First-principles data

crystal & space group & case & functional & remark & result \\
\hline
HfO$_{4}$Zr & #7 & Si$_{\mathrm{Hf}}$-Vac$_{\mathrm{O}}$ associate, polar orthorhombic phase, Hf and Zr in alternate (001) planes, charge -1, spin 1/2, on the O site with 2 Hf and 1 Zr at a mean 2.11 Å, about C1 symmetry, nucleus: Zr with 7 O at 2.09 to 2.29 Å, 3.12 Å from the atom with the most spin & HSE06 & - & quadrupole coupling eQVzz/h of ⁹¹Zr 18.5 MHz; field-gradient asymmetry η 0.73; net spin on the atom (in its Voronoi cell) 0.088 electrons; net s spin on the atom (in its PAW sphere) 0.006 electrons; net p spin on the atom (in its PAW sphere) 0.001 electrons; net d spin on the atom (in its PAW sphere) 0.057 electrons \\
monoclinic O$_{2}$Zr & #14 & Os$_{\mathrm{Zr}}$, charge +1, spin 3/2, about C1 symmetry, nucleus: Zr with 7 O at 2.04 to 2.35 Å, 3.38 Å from the atom with the most spin & PBEsol on HSE06 geometries & not checked against measurements & quadrupole coupling eQVzz/h of ⁹¹Zr -29.6 MHz \\